Calculations on perovskite-type CaTiO3 in which yttrium replaces 3 of the calcium atoms and aluminum replaces 3 of the titanium atoms in 8 formula units (one SQS supercell, lattice and ions fully relaxed) with LDA (remark: not checked against measurements; the perovskite cell's tilts and polarity may come from its cation order) yield an energy relative to 0.625 perovskite CaTiO3 + 0.375 perovskite YAlO3 of 42.2 meV per formula unit.